{"compound": "non-crystalline Ga-Zn oxide of metal composition Ga:Zn = 1:2", "system": "Ga atom (neighbours O at 1.86, 1.88 and 1.89 Å; H at 1.62 Å; nearest metal Zn at 2.93 Å; 1.62 Å from the defect) at an O vacancy holding two H (charge 0; as two H on metals; the missing O was bonded to 1 Ga and 3 Zn; nearest metals Ga at 1.8 Å, Zn at 2.1 Å, Zn at 2.2 Å, Zn at 3.1 Å and Zn at 3.2 Å)", "method": "r2SCAN meta-GGA", "remark": "not checked against measurements; a learned potential made the glass; includes a lasting rearrangement of the glass; with the core hole its sign may differ", "Ga 1s binding energy shift without final-state effects, relative to the Ga average in the defect-free film [eV]": 0.79, "initial-state Ga 1s core-level shift (CLS) from the same atom's binding energy in the pristine structure [eV]": 0.45}
{"compound": "cubic silicon carbide (SiC)", "space_group": "F-43m, no. 216", "system": "Fe_Si at the Si core of the 90° Shockley partial dislocation, Burgers vector 1/6⟨112⟩, line along ⟨110⟩, glide plane (111), core structure: glide set, with the double-period reconstruction, one defect per 12.3 Å of line", "method": "r2SCAN meta-GGA", "distance between iron and its closest atom in the bulk, charge -1 [angstrom]": 2.00, "net charge on the iron atom from Löwdin population analysis, for the bulk defect with total charge -1 [e]": 1.36, "Hirshfeld-projected atomic moment of iron in the bulk for defect charge -1 [μ_B]": 3.64}
{"compound": "In_1 on monolayer MoTe2", "method": "rev-vdW-DF2", "remark": "the same calculation in r2SCAN+rVV10 missed its lab check on metal adatoms", "E_ads (vs. isolated atom, negative = bound) [eV]": -1.183}
{"compound": "5-fold site on the ScF3(100) surface", "system": "ligand transfer F* + Si(CH3)3(NMe2) → NMe2* + SiF(CH3)3, which hands NMe2 to a top Sc atom (originally bonded to 5 F), A = 1.62 nm² per surface cell", "method": "r2SCAN+rVV10", "remark": "this method missed its lab check on barriers", "barrier height measured from the adsorbed state [eV]": 1.88, "transition state energy with respect to the separated reactants [eV]": 0.10, "reverse activation energy from the adsorbed products [eV]": 0.63}
{"compound": "Nb-substituted ZnO (P63mc, Zn-site dopant fraction 1.39%, dopant density 5.9×10²⁰ cm⁻³)", "system": "neutral dopant superlattice, lattice fixed at the undoped r2SCAN value, Cs site, without SOC", "method": "LAK on r2SCAN geometries", "remark": "not checked against measurements; another form is close in energy, and other methods may prefer it", "E − E_VBM of the second-lowest majority-spin Nb d level in the conduction band, band average [eV]": 2.80, "bottom of the second-lowest Nb d level in the conduction band in the majority-spin channel, referenced to the valence band maximum [eV]": 2.79, "highest energy of the second majority-spin Nb d-like level from the bottom in the conduction band above the top of the valence band [eV]": 2.81, "filling of the second majority-spin Nb d level counted up from the lowest, in the conduction band [%]": 3, "Nb weight of the second-lowest majority-spin Nb d level in the CB [%]": 75}
{"compound": "MFM capacitor of P4mm-phase BaTiO3 (001) with its O-terminated IrO2(110) top and bottom electrodes shorted", "system": "11 cation planes thick, ending in TiO2, rutile IrO2 strained to fit the film, abrupt single-domain model, polarity named as it started, at the interface that the polarization points toward", "method": "r2SCAN+rVV10", "remark": "not checked against measurements; the film didn't stay uniform, so its phase and any polarization are only the starting ones", "interfacial Ti–O contact density (Ti in the film, O in the electrode) [per nm²]": 6.4, "minimum distance between Ti in the film and O in the electrode [angstrom]": 1.86, "mean interfacial bond length between film Ti and electrode O [angstrom]": 2.04, "interfacial O–Ir contact density (O in the film, Ir in the electrode) [per nm²]": 5.1, "minimum distance between O in the film and Ir in the electrode [angstrom]": 2.02, "mean interfacial bond length between film O and electrode Ir [angstrom]": 2.04}
{"compound": "a Si dangling bond (backed by one Ge, one O and one Si) near the interface of SiO2 on Si0.5Ge0.5(001) strained to Si", "system": "0.7 Å into the Si0.5Ge0.5 from interface 2, total charge 0, reaction: Si• + HF → Si-F + H", "method": "HSE06 hybrid DFT", "remark": "one path at one site in one model; an end point may not be fully relaxed; not checked against measurements", "energy of the separated products relative to the separated reactants [eV]": 0.35}
{"compound": "hexagonal lanthanum oxide", "system": "yttrium substitutional on lanthanum, charge +1, spin 1/2, about C1 symmetry, nucleus: O with 1 Y at 2.26 Å and 3 La at 2.38 to 2.49 Å, 3.01 Å from the atom with the most spin", "method": "r2SCAN on HSE06 geometries", "remark": "in a test radical the isotropic part was over 25% off the all-electron value", "isotropic part of the ¹⁷O hyperfine tensor [MHz]": -6.94, "¹⁷O anisotropic hfi parameter (A∥ − a)/2 [MHz]": -8.57}
{"compound": "F-43m 3C-SiC with V impurities filling 3.12% of the C sites (N_V = 1.5×10²¹ cm⁻³)", "system": "ordered doping, neutral 3m-symmetry centers, lattice parameters constrained to undoped r2SCAN values, excluding spin-orbit coupling", "method": "HSE06 on r2SCAN geometries", "remark": "not checked against measurements; the valence band edge is ill-defined", "theoretical mean position of the second-lowest majority-spin V d level in the band gap above the VBM [eV]": 1.37, "theoretical bottom of the second-lowest majority-spin V d level in the gap (above the valence band edge) [eV]": 1.13, "theoretical top of the second-lowest majority-spin V d level in the gap (above the valence band edge) [eV]": 1.50, "filling of the second-lowest majority-spin V d level in the gap [%]": 100, "share on V of the second-lowest majority-spin V d level in the gap [%]": 62}
{"compound": "SiH3Cl adsorbed on the CO-precovered Si-terminated CoSi2(111) surface (3.6 CO/nm²)", "system": "lateral cell area: 1.12 nm²", "method": "optB88-vdW//rev-vdW-DF2", "remark": "the same calculation in rev-vdW-DF2 missed its lab check on clean surfaces", "surface binding energy of the adsorbate, Eb (negative if bound) [eV]": -0.49, "coverage-induced change in adsorption energy from the clean surface (positive if weaker) [eV]": -0.13}
{"compound": "diamond cubic Si", "space_group": "Fd-3m", "system": "Zn on Si's site next to interstitial C, net spin 1 μB at charge -1 and 0 μB at charge -2, in a metastable form at charge -1", "method": "HISS", "remark": "the same atoms are lower as another defect; this method missed its lab check", "(-/2-) double acceptor level above the valence band [eV]": 1.25, "(-/2-) double acceptor level below the conduction band [eV]": 0.17}
{"compound": "cubic ordered Mg0.75Cd0.25Te", "space_group": "P-43m, no. 215", "system": "antimony substitutional on tellurium, atomically ordered alloy, each species in equilibrium with its pure elemental phase", "method": "rev-vdW-DF2 with HSE06 band edges", "remark": "not checked against measurements", "defect formation energy with EF halfway between the VBM and CBM [eV]": 1.86, "lowest-formation-energy charge state at midgap [e]": -1}
{"compound": "amorphous ZnSnO3 network", "system": "one Ne atom", "method": "r2SCAN+rVV10", "remark": "not checked against measurements; a learned potential made the glass; in some cells the energy may include a settling of the glass, or a lower site may be missing, or the gas only turns or shifts at the saddle", "median Ea for diffusion (highest transition state on the easiest route through the glass vs. the most stable site, n = 3 cells) [eV]": 1.57, "E_top − E_site for diffusion, ZPE included (highest point of the easiest path through the glass above the lowest-energy site, 3-cell median) [eV]": 1.58}
{"compound": "cubic ruthenium (Ru)", "space_group": "Fm-3m, no. 225", "system": "[111] tensile test at a constant confining pressure of 4 GPa, other stresses relaxed, stress and strain measured from the hydrostatically compressed state", "method": "r2SCAN meta-GGA", "volume change at 1% tensile strain [%]": 0.6, "volume change at 2.5% tensile strain [%]": 1.6}
{"compound": "bare InP (110) substrate", "system": "C atom (bonded to H, 2 C and Hf; one of 5 alike) of intact adsorbed HfCp(NMe2)3, surface coverage 0.68 nm⁻²", "method": "HSE06 ΔSCF on r2SCAN+rVV10 geometries", "remark": "not checked against measurements", "carbon 1s core-electron binding energy shift (ΔCEBE) relative to C bonded to H, 2 C and Hf in tris(dimethylamino)cyclopentadienyl hafnium vapor [eV]": 0.15}
{"compound": "gaseous NiFCl", "system": "name: chlorofluoronickel", "method": "binary-encounter-Bethe (BEB) theory on G0W0 levels//ωB97X-D3(BJ)", "remark": "not checked against measurements", "peak value of the total electron ionisation cross-section Q_ion [Å²]": 7.26, "E(σ_max) for electron-impact ionization [eV]": 102}
{"compound": "ordered Hf0.5Zr0.5O2", "space_group": "Pc, no. 7", "system": "yttrium substitutional on zirconium, polar orthorhombic phase, Hf and Zr in alternate (001) planes, charge 0, spin 1/2, about C1 symmetry, nucleus: Hf with 7 O at 2.03 to 2.28 Å, 4.53 Å from the atom with the most spin", "method": "r2SCAN on HSE06 geometries", "remark": "a lower, rearranged state exists", "net unpaired spin inside the atomic Voronoi polyhedron [electrons]": 0.000}
{"compound": "NO on Ir(100)", "method": "detailed balance with unit sticking on r2SCAN+rVV10//rev-vdW-DF2", "remark": "the same calculation in rev-vdW-DF2 missed its lab check on binding energies", "log10(kd/s⁻¹) for desorption at 200 °C": -10.9, "log10(kd/s⁻¹) for desorption at 300 °C": -6.2, "log10(kd/s⁻¹) for desorption at 400 °C": -2.8}
{"compound": "excess nitrogen atom in a-W4N", "system": "in one cell, at the highest saddle of the easiest endless path, with nearby atoms W 1.91, W 1.96, W 2.03, W 2.17 Å away", "method": "r2SCAN meta-GGA", "remark": "a learned potential made the glass", "AIM charge of N [e]": -1.36, "estimated partial volume per N atom [Å³]": 8.3, "max. host atom displacement (N moves most) [angstrom]": 1.31}
{"compound": "InAlP2 (P-4m2) with S on 1.56% of the P sites (3.4×10²⁰ cm⁻³)", "system": "ordered alloy, periodic array of neutral dopants, at the undoped r2SCAN lattice, no spin-orbit coupling", "method": "TASK on r2SCAN geometries", "remark": "not checked against measurements; the band is ill-defined at some k-points", "carrier group velocity at the Fermi surface divided by that of the pristine host band, corrected for the array's zone folding": 1, "spectral weight of the unfolded band at the Fermi surface [%]": 86, "site-projected band weight on S (Fermi surface) [%]": 2.3, "site-projected band weight at the Fermi surface (replaced atom, before doping) [%]": 0.7}
{"compound": "otherwise bare Si0.5Ge0.5(001)-2×1 surface, biaxially strained by −2.0% to match the in-plane lattice of Si", "system": "reaction SiHCl* → SiCl* + H* (decomposition of an adsorbed fragment; the group's H moves to a surface Si atom that is two bonds from its site) bridging the two atoms of one dimer (Si and Si), lateral cell area of 2.36 nm²", "method": "rev-vdW-DF2//r2SCAN+rVV10", "remark": "not checked against measurements; one random arrangement of the alloy", "energy of the products relative to the reactants [eV]": 0.02}
{"compound": "gaseous LaCl(OEt)", "system": "name: chloro(ethoxo)lanthanum", "method": "ωB97M-V//ωB97X-D3(BJ)", "remark": "not checked against measurements", "adiabatic electron affinity [eV]": 0.92}
{"compound": "GaN(0001), with three F for every four top Ga atoms", "system": "recoil ejection of Ga from the surface, kick along the outward normal to the Ga atom, which has 3 Ga-N and 2 Ga-F bonds to the surface and lies 1.78 Å below the highest atom, 1.05 nm² cell at 0 K", "method": "HSE06 on r2SCAN geometries", "remark": "not checked against measurements", "neutral Ga removal energy at frozen geometry [eV]": 10.69}
{"compound": "solid Ga(C8H11N2)2(Me) (C8H11N2 has SMILES CC(C)N=Cc1ccc[n-]1)", "system": "P21/c molecular solid, 8 f.u. in each primitive cell, hypothetical packing borrowed from the analogous aluminum compound", "method": "rev-vdW-DF2", "mean Ga–N bond distance [angstrom]": 2.081, "mean Ga–C bond distance [angstrom]": 1.976, "smallest intermolecular C–H separation [angstrom]": 2.61, "nearest H–H distance between neighbouring molecules [angstrom]": 2.07, "smallest intermolecular N–H separation [angstrom]": 2.83, "smallest intermolecular Ga–C separation [angstrom]": 4.17}